Computed values

Formula  Symmetry  Case  Theory  Remark  Result
Mg2Pd  I41/amd  neutral Pd vacancy, 48-atom simulation cell  DFT-HSE06  -  density of states N(E) averaged over approximately E_F ± 0.4 eV 0.340 states/eV per atom
SbBrCl3  P1  -  r2SCAN+D3(BJ)  -  unit-cell edge length a 6.808 angstrom; b 6.867 angstrom; cell parameter along the c axis 7.628 angstrom
CaGa4  Fmmm  -  DFT-r2SCAN  -  calculated VBM–CBM gap 0.00 eV
In5NP4  I-4  neutral In vacancy (next to 1 N), 30-atom supercell, elemental reference states  N12  doubtful: it includes the strain energy of another functional's geometry  defect formation energy 3.36 eV
MgHfNiZn  F-43m  -  r2SCAN+rVV10  -  E_f -0.24 eV per atom
SmNi3Ge3  I4/mmm  -  DFT-PBEsol  -  density of states N(E) averaged over approximately E_F ± 0.4 eV 1.499 states/eV per atom; spin polarization near the Fermi level 66.36 %; largest single-site spin moment (m_max) 5.324 μ_B
Si4As3NO2  P1  -  DFT-HSE06  -  onset of the high-absorption region (α ≥ 10/μm) 3.236 eV; reflectance (589 nm) 21.51 %; refractive index at 589 nm 2.730; Im(ñ) at 589 nm 0.000; refractive index at 193 nm 2.138; Im(ñ) at 193 nm 1.784
Sr2Sb2Te(101) surface  I4/mmm  12.5 Å thick film  HISS  -  calculated lowest direct band-gap energy E_dir 0.504 eV
Ti2Rh4Ni2B  I4/mmm  -  DFT-PBEsol  -  elastic stiffness constant C33 344.5 GPa; elastic stiffness constant C44 93.67 GPa; VRH Poisson's ratio 0.323; polycrystalline longitudinal sound velocity 6.280 km s⁻¹; transverse sound velocity v_t of the polycrystalline aggregate 3.210 km s⁻¹; Debye characteristic temperature from elastic data 462.1 K
breyite (CaSiO3)  -  Zr-for-Ca substitution (site 2 of 3), site fraction 1/6  DFT-r2SCAN  -  cell spin magnetic moment 1.999 μ_B
NiWO4(010) surface  P21/c  9.3 Å thick film  BEEF-vdW  doubtful: it includes the strain energy of another functional's geometry  γ_surf 0.53 J m-2
CsVP2S7  C2  Ge-for-P substitution, site fraction 1/6  r2SCAN+D3(BJ)  -  cell spin magnetic moment 5 μ_B; largest single-site spin moment (m_max) 1.792 μ_B
Pt2Ni5  C2/m  -  DFT-PBEsol  -  smallest interatomic separation 2.438 angstrom
Ti5As2S  Pbam  P-for-S substitution, site fraction 1/4  DFT-PBEsol  -  density of states N(E) averaged over approximately E_F ± 0.4 eV 0.738 states/eV per atom
NaICl2  P63/mmc  -  DFT (LDA)  doubtful: it includes the strain energy of another functional's geometry  E_f -1.19 eV per atom
Mg3PtGa3Ge2  P-62m  -  DFT-HSE06  -  density of states N(E) averaged over approximately E_F ± 0.2 eV 0.150 states/eV per atom
Sc2ZnN(001) surface  Cmcm  13.3 Å thick film  DFT-r2SCAN  -  density of states N(E) averaged over approximately E_F ± 0.2 eV 0.641 states/eV per atom
GeBi4Se7  P-3m1  Br substituting for Se (site 1 of 4), 1 in 21  DFT-HSE06  -  calculated max. energy gap near E_F 0.452 eV; calculated highest occupied to lowest unoccupied eigenvalue gap 0.000 eV
Nb2Mo2AlC3  P63/mmc  -  r2SCAN+SOC  -  E_f -0.46 eV per atom
SrMg6Al2  P4/mmm  K-for-Sr substitution, site fraction 1/4  DFT-r2SCAN  -  unit-cell edge length a 4.697 angstrom; cell parameter along the c axis 10.01 angstrom; average of the 16 shortest interatomic distances from the doping site 3.665 angstrom; change in average atomic volume 0.758 %
Ir12SnGe3  P-42m  -  DFT-r2SCAN  -  E_f -0.05 eV per atom
LaY2Ni2Au2  P-1  -  DFT-HSE06  -  density of states N(E) averaged over approximately E_F ± 0.4 eV 0.526 states/eV per atom; formation energy referenced to the C2/m phases of La3Ni2Au2 and Y3Ni2Au2 14.82 meV/atom
V4ZnGeC2  P-6m2  B-for-C substitution, site fraction 1/8  DFT-PBEsol  -  density of states N(E) averaged over approximately E_F ± 0.4 eV 0.639 states/eV per atom
UGeTe  I4/mmm  neutral U vacancy, 30-atom supercell, elemental reference states  DFT (LDA)  doubtful: it includes the strain energy of another functional's geometry  defect formation energy 1.86 eV
Bi3SbSe8  P1  -  r2SCANh  -  calculated VBM–CBM gap 1.24 eV
HfTi2Te2Se4  C2/c  -  rev-vdW-DF2  -  density of states N(E) averaged over approximately E_F ± 0.4 eV 0.424 states/eV per atom; formation energy referenced to the P-31c phases of HfTi2Se6 and HfTi2Te6 7.955 meV/atom
MgVN2  R-3m  (10-10) surface, 6.7 Å film  HISS  -  calculated VBM–CBM gap 1.22 eV
La2YCu3O6  C2/m  -  DFT-PBEsol  doubtful  harmonic mean of the directional hole effective masses 1.934 m₀
TaRu3  Pm-3m  -  DFT-r2SCAN  -  density of states N(E) averaged over approximately E_F ± 0.4 eV 1.060 states/eV per atom
RuRhCo(100) surface  I4mm  9.2 Å thick film  DFT-PBEsol  -  vacuum work function 4.67 eV
Ag8Al(001) surface  I4/mmm  4.1 Å thick film  HISS  doubtful: the k-mesh, or the interpolation on it, may be too coarse  density of states N(E) averaged over approximately E_F ± 0.2 eV 0.191 states/eV per atom
RuNi2Al3  P-3m1  neutral Ni vacancy, 36-atom simulation cell  optB88-vdW  -  density of states N(E) averaged over approximately E_F ± 0.4 eV 0.469 states/eV per atom